DFT results

intermetallic ZrTa3Mn4(321) (Im-3m, #229), ISPIN = 1 by DFT-r2SCAN → surface energy 3.25 J/m²
intermetallic ZrNb3Fe6Ga2(11-22) (P3m1, #156) by DFT-r2SCAN → surface energy 2.37 J/m²
titanium vanadium manganese carbide Ti2VMn2C2 (I4/mmm, #139), (110) facet by DFT-r2SCAN → surface energy 1.96 J/m²
intermetallic Mn4CoAu(101) (P4_2/mmc, #131) by DFT-r2SCAN → surface energy 1.67 J/m²
Nb3Al (triniobium aluminide) (P4/mmm, #123), (102) facet by DFT-r2SCAN → surface energy 2.19 J/m²
TlAgS2 (I-4m2), (112) surface by DFT-r2SCAN → surface energy 0.14 J/m²
aluminum telluride Al7Te10 (R32, #155), (10-10) facet by r2SCAN+rVV10 → surface energy 0.37 J/m²
hafnium manganese silicide HfMnSi (Pnma, #62), (101) facet by DFT-r2SCAN → surface energy 2.37 J/m²
intermetallic TaMn(111) (Pm-3m, #221), ISPIN = 1 by DFT-r2SCAN → surface energy 3.73 J/m²
nickel chromium sulfide Ni2CrS4 (Imma, #74), (110) facet by DFT-r2SCAN → surface energy 0.68 J/m²
intermetallic CuAuGa2Al2(0001) (R-3m, #166) by DFT-r2SCAN → surface energy 1.03 J/m²
HfSe2S (P21/m), (10-2) surface by r2SCAN+rVV10 → surface energy 0.29 J/m²